First-principles data

crystal; space group; functional; result
ZrGe3S2Se6; P1; rev-vdW-DF2; "density 5.068 g/cm3; average nearest-neighbour interatomic distance 2.489 Å; lattice parameter a 6.224 Å; unit-cell edge length b 7.323 Å; lattice constant c 7.326 Å; average distance between Zr and its 6 nearest neighbours 2.653 Å"
VZrHfTe4Se2; #1; r2SCAN+D3(BJ); "density 6.673 g/cm3; average nearest-neighbour interatomic distance 2.684 Å; lattice parameter a 6.564 Å; unit-cell edge length b 6.616 Å; lattice constant c 7.518 Å; average distance between Te and its 3 nearest neighbours 2.840 Å"